DFT results

- YFe4Al8 in I4/mmm: r2SCAN meta-GGA highest magnetic moment on any atom 2.01 μ_B, saturation magnetisation μ_0M_s 0.43 T, magnitude of the spin polarisation P at the Fermi energy 45 %, ferromagnetic stabilization energy relative to the lowest competing magnetic order 5 meV per magnetic atom
- lithium iron sulfide LiFe₄S₅ in P2/c, #13: r2SCAN meta-GGA highest magnetic moment on any atom 3.15 μ_B, saturation magnetisation μ_0M_s 0.00 T, ferromagnetic stabilization energy relative to the lowest competing magnetic order -357 meV per magnetic atom
- Ni5VO8 in F-43m: r2SCAN+U highest magnetic moment on any atom 1.86 μ_B, saturation magnetisation μ_0M_s 0.41 T, ferromagnetic stabilization energy relative to the lowest competing magnetic order -109 meV per magnetic atom
- Rb-Yb-Pt compound Rb₂Yb₂Pt₇ in R3̄m, #166: r2SCAN meta-GGA highest magnetic moment on any atom 0.33 μ_B, saturation magnetisation μ_0M_s 0.03 T, magnitude of the spin polarisation P at the Fermi energy 62 %, ferromagnetic stabilization energy relative to the lowest competing magnetic order 0.0 meV per magnetic atom